{"formula": "Fe2Al3Si", "sg": "Fd-3m", "xc": "DFT-r2SCAN", "formation energy from the elements [eV per atom]": -0.3}
{"formula": "ordered GaSb0.75P0.25", "sg": "P-43m", "xc": "r²SCAN+rVV10", "V/N [Å3/atom]": 26}
{"formula": "Pt5B2", "sg": "C2/c", "xc": "DFT-r2SCAN", "upper band edge of the filled d manifold [eV]": -1.26}
{"formula": "pyrochlore Y2Hf2O7", "sg": "Fd-3m", "xc": "DFT-r2SCAN", "volumetric mass density [g/cm^3]": 7.51, "formation energy ΔEcp relative to the most competing phases [meV per atom]": 34, "energy of cohesion [eV per atom]": 7.55}
{"formula": "wurtz-stannite Ag2MnSnS4", "xc": "DFT-r2SCAN", "V/N [Å3/atom]": 24}
{"formula": "yttrium thiophosphate", "sg": "P-1", "xc": "r²SCAN+rVV10", "volumetric mass density [g/cm^3]": 2.91, "formation energy ΔEcp relative to the most competing phases [meV per atom]": 15, "energy of cohesion [eV per atom]": 4.59}
{"formula": "P4N4F8", "sg": "P2_1/c", "xc": "the RPA on formation and cohesion (on r²SCAN's orbitals)", "cohesive energy in the random-phase approximation [eV per atom]": 4.15, "RPA energy of formation ΔEf [eV per atom]": -1.76}
{"formula": "monoclinic caesium tin chloride", "sg": "P2_1/c", "xc": "DFT-r2SCAN", "electronic part of the relative permittivity at the r²SCAN level": 3.34}
{"formula": "Tc2MnSi", "sg": "Fm-3m", "xc": "DFT-r2SCAN", "V/N [Å3/atom]": 13}
{"formula": "bismuth orthotantalate", "sg": "Pnna", "measured": "BiTaO4 (phase not stated): density = 9.149 g/cm³ (from XRD lattice parameters)", "xc": "DFT-r2SCAN", "volumetric mass density [g/cm^3]": 9.06, "formation energy ΔEcp relative to the most competing phases [meV per atom]": -32, "energy of cohesion [eV per atom]": 6.03}
{"formula": "ordered Ba0.75Ca0.25O", "sg": "Amm2", "xc": "the RPA on formation and cohesion (on r²SCAN's orbitals)", "cohesive energy in the random-phase approximation [eV per atom]": 4.90, "RPA energy of formation ΔEf [eV per atom]": -2.80}
{"formula": "BaSeF", "sg": "C2/m", "xc": "derived from diffusion Monte Carlo on cohesion (with LDA's fixed nodes) and from the RPA on formation and cohesion (on r²SCAN's orbitals)", "cohesive energy missed by the RPA [eV per atom]": 0.22}
{"formula": "ordered K1.5Li1.5P", "sg": "P3m1", "xc": "DFT-r2SCAN", "G-modulus [GPa]": 11, "elastic modulus (E) [GPa]": 27}
{"formula": "Ti2VO4", "sg": "Fdd2", "xc": "G₀W₀@HSE06", "minimum direct quasiparticle gap within a single spin channel (G_0W_0, HSE06 starting point) [eV]": 1.69, "spin splitting of the conduction band edge (HSE06+G0W0) [eV]": 0.55, "HSE06+G0W0 band gap [eV]": 1.44, "valence band edge spin splitting (HSE06+G0W0) [eV]": 0.21}
{"formula": "TaZn2Al", "sg": "P4/mmm", "xc": "DFT-r2SCAN", "formation energy from the elements [eV per atom]": -0.2}
{"formula": "Ra2Cu2VF12", "sg": "P-1", "xc": "r²SCAN+U", "remark": "the magnetic order is undecided", "maximum local magnetic moment [μ_B]": 0.79, "magnetic polarization J [T]": 0.05, "energy of the lowest non-ferromagnetic order relative to the ferromagnetic state [meV per magnetic atom]": -5}